According to DFT (PBEsol), PbSi4C2Ge3 (Imm2) has a lowest zone-center optical phonon frequency (negative if imaginary) of 51.04 cm^-1.